First-principles data

Compound & Symmetry & Case & Theory & Adsorption energy of NH3 by RPBE [eV] & Adsorption energy of H2O less that of NH3 by RPBE [eV] \\
\hline
Ni2B & I4/mcm & (211) surface, slab: large & RPBE & -0.71 & 0.419 \\